Computed values

Task: estimate the HISS result for P_O in ZnGaInO₄ (P2/m) (with its cations ordered, on the O site with 3 In + 1 Zn neighbours at a mean 2.12 Å, net spin 1 μB at charge +6 and 0 μB at charge +5) (remark: it has rearranged away from the named sites; one charge is never the lowest (negative U); an unsure charge correction; such values missed their lab check).
Answer: PL FWHM (0 K, electron capture, initial charge +6) 0.44 eV

Task: estimate the r2SCAN-D4//ωB97X-D3(BJ) result for the gas-phase dissociative ionization e⁻ + AsH2(OtBu) → AsH(OtBu)⁺ + H + 2 e⁻ (remark: not checked against measurements).
Answer: 0 K thermochemical threshold energy 10.37 eV

Q: What does RPBE//rev-vdW-DF2 give for the elementary step SiH₃Cl* + * → SiH₃* + Cl* on NiSi₂(111) with Si termination?
A: The transition-state energy relative to the gas-phase reactant is 0.91 eV.

Task: estimate the LAK + defect scattering theory result for B on Si's site in CoSi (P213) (remark: not checked against measurements; only the initial slope, as a whole at.% may add far less).
Answer: residual resistivity per atomic percent in the dilute limit 105 μΩ cm per at.%

Q: What does r²SCAN give for P_Si in 4H-SiC (4H polytype, quasi-cubic (k) Si site, charge +1)?
A: The P displacement from the ideal lattice site is 0.00 angstrom.

Task: estimate the transition-state theory on rev-vdW-DF2//r2SCAN+rVV10 result for the reaction MoOCl4 → MoCl4* + O* at a full inhibitor layer of butanal (bound by butanal → C4H7O* + ½ H2; 5.9 per nm²) on clean (110) surface of molybdenum (1.54 nm² cell, gas at 10 Pa) (remark: not checked against measurements; an unconfirmed saddle; each molecule is taken to wait as the bound ion; its electronic state is in doubt; the adsorbed precursor is ionized, so this holds only at about one per cell; with estimated vibrations).
Answer: Arrhenius activation energy of the surface reaction starting from the adsorbed state at 400 °C 2.34 eV, log10 of the rate constant from the adsorbed state in s⁻¹ at 400 °C -5.3 and log₁₀ of the forward reaction rate per surface site (s⁻¹) at 400 °C, back reaction ignored -6.4

Task: estimate the optB86b-vdW on r2SCAN geometries result for Co_Mo in Mo₂N (I4₁/amd) (rich limits set by the pure elements or spontaneous vacancies, ignoring other compounds) (remark: not checked against measurements; the host's order may not be its lowest; the perfect host can distort, which makes this less sure; may not be converged with the cell's size).
Answer: Co impurity formation energy in the Mo-rich limit, referenced to bulk Co 0.25 eV and Co impurity formation energy in the N-rich limit, referenced to bulk Co 0.00 eV

Q: What does a collision-limit estimate on CCSD(T)//PBE0-D3(BJ) give for the gas-phase reaction InMe2Cl → InMeCl + Me (remark: not checked against measurements)?
A: The log10 of the upper limit to the high-pressure-limit rate constant (s⁻¹) at 200 °C is -10.5, the log10 of the upper limit to the high-pressure-limit rate constant (s⁻¹) at 300 °C is -5.5 and the log10 of the upper limit to the high-pressure-limit rate constant (s⁻¹) at 400 °C is -1.9.

Task: estimate the ωB97M-V//ωB97X-D3(BJ) result for the gas-phase dissociation Ta(NtBu)(NH2)3⁺ → Ta(NtBu)(NH2)2 + NH2⁺ (remark: not checked against measurements).
Answer: ΔE_diss(0 K) 7.86 eV

Q: What does HSE06-D3(BJ)//r2SCAN+rVV10 give for the reaction N-AlCl2* + NH3 → N-AlCl(NH2)* + HCl (co-reactant's ligand exchange; following N-H* + AlCl3 → N-AlCl2* + HCl; the grafted Al is bonded to one N and two NH2 of the surface) on AlN(101̄0) with full NH₂ coverage of the surface Al sites and full H coverage of the surface N sites (one per site) (0.93 nm² cell) (remark: not checked against measurements)?
A: The E_ads of the unreacted molecule (negative = bound) is -0.52 eV, the energy of the separated products relative to the separated reactants is 1.11 eV, the reaction energy to the adsorbed product state, referenced to the separated reactants, before desorption is -0.16 eV and the desorption energy of the gaseous product is 1.27 eV.

Task: estimate the transition-state theory on rev-vdW-DF2//r2SCAN+rVV10 result for RuO4 adsorbed on a full inhibitor layer of butanethiol (bound by BuSH → C4H9S* + ½ H2; 6.1 per nm²) on clean (111) surface of copper (1.48 nm² cell) (remark: not checked against measurements; the adsorbed precursor is ionized, so this holds only at about one per cell; with estimated vibrations).
Answer: activation energy of non-dissociative desorption at 250 °C (Arrhenius) 0.69 eV, log10 of the rate coefficient for molecular desorption in s⁻¹ at 150 °C 7.2, log10 of the rate coefficient for molecular desorption in s⁻¹ at 250 °C 8.8 and log10 of the rate coefficient for molecular desorption in s⁻¹ at 350 °C 9.8

Q: What does rev-vdW-DF2 on r2SCAN+rVV10 geometries give for Zr adatom on free-standing 1L 1H-MoS₂ with one top-face S atom exchanged for O (remark: the same calculation in r2SCAN+rVV10 missed its lab check; a lower state that displaces an atom of the sheet isn't counted)?
A: The binding strength at the deepest site, measured from the isolated atom (positive if bound) is 4.46 eV and the energy relative to an adatom on the pristine sheet at its deepest site is -1.06 eV.

Q: What does HSE give for N_Se in alpha-GeSe (Pnma) (remark: not converged with the cell's size; a charge may not be stable; not checked against measurements)?
A: The PL FWHM (300 K, electron capture, initial charge 0) is 0.35 eV.

Task: estimate the LC-ωPBE-D3(BJ)/SMD//B3LYP-D4 result for the aqueous reaction Si(CH3)3(OSiH3) + HF → SiF(CH3)3 + SiH3(OH) (undissociated molecules at 1 mol/L in pure water, no explicit solvent) (remark: checked against only a few measurements; the continuum hydrates HF too weakly).
Answer: Δ_rG(25 °C) -33.3 kJ mol⁻¹

Q: What does HSE give for Taᵢ in B-Nb₂O₅ (C2/c) (with the pure elements as reservoirs) (remark: not converged with the cell's size; a lower state may be missing; the guest may have taken a host atom's site; a hybrid suits this metal reservoir poorly; not checked against measurements)?
A: The defect formation energy at the valence band maximum (q = +1) is -4.52 eV.

Q: What does DD-PBE0 on r2SCAN geometries give for an extra Bi atom in organosilicate glass (SiCOH) with CH2 as a quarter of its bridges (charge +3, Fermi level at mid-gap, mean over cells' lowest sites) (remark: not checked against measurements; the glass is a bond-switching model)?
A: The solution energy relative to a free Bi atom is 6.00 eV.

Q: What does r2SCAN+rVV10 give for a free-standing (101) slab of tetragonal (P42/nmc) ZrO₂ with 5 cation layers (indexed on a 3.6 × 3.6 × 5.2 Å cell, with 3 H2O taken up on each face per 45 Å² cell) (remark: the same calculation in HSE06 missed its lab check; sensitive to the arrangement of H; the k-mesh can miss a band edge)?
A: The depth of the bulk valence band maximum below the average of the two surface vacuum levels is 6.49 eV.

Q: What does r2SCAN+rVV10 give for one calcium atom on free-standing graphene with a double vacancy whose 4 edge atoms are replaced by nitrogen (where it lands) (remark: this method missed its lab check)?
A: The absolute out-of-plane displacement from the sheet mid-plane is 1.24 angstrom.

Task: estimate the HSE result for Yb-doped polar orthorhombic ZrO₂ (Pca2₁) with Yb on 12.5% of cation sites and charge-compensating vacancies on 3.12% of O sites (stress-free, one quasi-random Zr28Yb4O62 cell, single domain, axis 1 the long one and 3 along the polarization as counted from fluorite) (remark: not checked against measurements; the polar phase is strongly distorted; uncertain, as one strain is very soft; functionals disagree widely).
Answer: 33 component of the piezoelectric strain tensor d 0.4 pm/V

Task: estimate the transition-state theory on r2SCAN+rVV10 result for one Ar atom in borosilicate glass (Si₃₀B₈O₇₂ model, Si:B = 15:4) (at one cell's bottleneck, in a ring of 7 Si, 1 B and 8 O atoms, centred 1.94 Å from the nearest atom of the undisturbed glass, closest contact Ar to O 2.65 Å) (remark: not checked against measurements; the glass is a bond-switching model; uncertain by an order of magnitude or more; a real film may be far more permeable).
Answer: log10 P at 200 °C for that cell (dilute-gas permeability P in mol/(m·s·Pa)) -28.4, log10 P at 400 °C for that cell (dilute-gas permeability P in mol/(m·s·Pa)) -24.2 and log10 P at 900 °C for that cell (dilute-gas permeability P in mol/(m·s·Pa)) -19.8

Task: estimate the a mean-field microkinetic model on r2SCAN+rVV10//rev-vdW-DF2 (worse than guessing on published processes) result for thermal ALD of Rh on Rh(111) from Rh(acac)(CO)2, then O2, then NH3 (doses: 10 Pa for 2 s then 100 Pa for 10 s then 100 Pa for 10 s, with 5 s purges, acac: acetylacetonate) (remark: this model missed its lab check; depends on steps whose barriers are unknown; the model has no sink for the precursor's carbon, so any that stays limits growth; the slab's lower magnetic state isn't used).
Answer: lower limit of the ALD temperature window (scanned from 50 to 400 °C) 200 °C

Q: What does r²SCAN give for Oᵢ diffusion in TiSi₂ (Cmcm) (at the highest saddle for diffusion within the (010) plane, O next to 3 Si and 1 Ti) (remark: rough, from a coarse k-mesh)?
A: The trace of the relaxation volume tensor is 11.4 Å3.

Task: estimate the r2SCAN-D4//ωB97X-D3(BJ) result for the gas-phase dissociative electron attachment e⁻ + Rh(thd) → Rh⁻ + thd (thd: 2,2,6,6-tetramethyl-3,5-heptanedionato) (remark: not checked against measurements; a ground state's spin is unsure; an atom's spin-orbit lowering may be too small).
Answer: 0 K thermochemical threshold energy 2.46 eV

Q: What does r²SCAN give for Al migration by the interstitial mechanism in MoSi2 (I4/mmm)?
A: The local magnetic moment on Al in the most stable configuration is 0.0 μ_B, the ground-state relaxation volume is 20.9 Å3, the d_min(Al-Si) in the lowest-energy configuration is 2.50 angstrom and the d_min(Al-Mo) in the lowest-energy configuration is 2.58 angstrom.

Q: What does r²SCAN give for a Ga atom (bonded to 5 O at 1.87 to 2.00 Å) in amorphous In-Ga-Zn oxide (In:Ga:Zn = 1:2:1) (defect-free, quenched sample 3) (remark: such values missed their lab check; a learned potential made the glass)?
A: The ⁷¹Ga C_Q is -10.0 MHz and the quadrupole asymmetry parameter η is 0.73.

Task: estimate the scalar-relativistic CCSD(T) result for the isolated neutral He–Zr diatomic system (lowest electronic state found, head-on collision, by centre-of-mass energy) (remark: not checked against measurements).
Answer: distance of closest approach at 1 eV 1.731 angstrom, distance of closest approach at 3 eV 1.454 angstrom, distance of closest approach at 10 eV 1.178 angstrom, distance of closest approach at 30 eV 0.913 angstrom, distance of closest approach at 100 eV 0.642 angstrom and distance of closest approach at 300 eV 0.4413 angstrom

Q: What does HSE06-D3(BJ)//r2SCAN+rVV10 give for the reaction C2H5S* + H2 → EtSH + H* at a full inhibitor layer of ethanethiol (bound by EtSH + OH* → C2H5S* + H2O; 4.5 per nm²) on non-crystalline Al₂O₃ with 7.2 surface OH groups per square nanometer (1.11 nm² cell) (remark: r2SCAN+rVV10 missed its lab check on layers' densities and losses; an approximate top, which may be no true saddle; one patch of a glass that a learned potential made; the slab has a lower form)?
A: The activation energy from the adsorbed state is 1.50 eV and the ΔE‡ relative to the separated reactants is 1.43 eV.

Task: estimate the r2SCAN ΔSCF on r2SCAN+rVV10 geometries result for a surface Ru atom (bonded to 9 Ru, and to Al of the adsorbate; level with the adsorbate-free surface's top heavy atom; one of 3 alike) beside reacted AlMe2Cl (split into CH3Al (on Ru), CH3 (on Ru) and Cl (on Ru)) on pristine ruthenium (0001) substrate (coverage 0.99 per nm²) (remark: its lab check passed, but had no case like this; other products may be lower).
Answer: Fermi-referenced Ru 3d5/2 XPS binding energy calibrated to a single measured peak 279.60 eV, Ru 3d5/2 chemical shift referenced to the substrate's own Ru 3d5/2 line -0.40 eV, initial-state contribution to the Ru 3d5/2 core-level shift relative to the substrate peak -0.37 eV and final-state contribution to the Ru 3d5/2 core-level shift relative to the substrate peak -0.03 eV

Q: What does r2SCAN+rVV10 with HSE06 band edges + a polaron self-interaction correction give for Cu_Cd in wurtzite CdSe (remark: spin-orbit coupling matters here, and is left out; less sure for a partly filled d or f shell; this method missed its lab check)?
A: The acceptor level (0/-) above E_v is 1.04 eV and the acceptor level (0/-) below E_c is 0.55 eV.
Measurements on CdSe (P63mc) find a defect level above the valence band of 0.64 eV (for Cu, acceptor, on Cd site) and a defect level above the valence band of 0.64 eV (for Cu, acceptor, Cd site).

Q: What does GGA-PBEsol give for interstitial Ca in zinc-blende SiGe (F-43m) (an ordered alloy, in the lowest form on its migration path) (remark: not checked against measurements)?
A: The isotropic elastic dipole in charge state +2 with the Fermi level at the VBM (positive for lattice expansion) is 13.3 eV.

Q: What does RPBE//r2SCAN+rVV10 give for the reaction Al* + F* + HNMe2(g) → Al(NMe2)* + HF(g) at a top Al atom (originally bonded to 5 F) on α-phase AlF₃(112̄0) (1.39 nm² cell) (remark: not checked against measurements)?
A: The reaction energy of the ligand's uptake is 1.17 eV.

Task: estimate the HISS result for a Ge dangling bond backed by two Si and one Ge near the interface of SiO₂ on relaxed Si₀.₅Ge₀.₅(001) (0.9 Å into the Si0.5Ge0.5 from interface 1, total charge 0, reaction: Ge• + H2 → Ge-H + H) (remark: one path at one site in one model; the released atom ends up bonded, not free; the same calculation in HSE06 missed its lab check).
Answer: initial-state energy on the reaction path, measured from the bare neutral dangling bond and isolated H₂ 0.03 eV, saddle-point energy relative to the neutral dangling bond and H₂ at infinite separation 1.38 eV, energy change from the isolated neutral dangling bond and gaseous H₂ to the final state 0.12 eV and ΔE_rxn (separated reactants → separated products) 1.19 eV